r2SCAN meta-GGA predicts that a Ge substitutional on Zr (Ge_Zr) in orthorhombic perovskite PZO (Pbam, orthorhombic) has a minimum Ge–O interatomic distance in charge state +4 of 1.80 Å, a displacement of Ge from the lattice site in charge state +4 of 0.22 Å, a minimum Ge–O interatomic distance in charge state 0 of 1.89 Å, a displacement of Ge from the lattice site in charge state 0 of 0.06 Å, a minimum Ge–O interatomic distance in charge state -2 of 2.02 Å and a displacement of Ge from the lattice site in charge state -2 of 0.28 Å.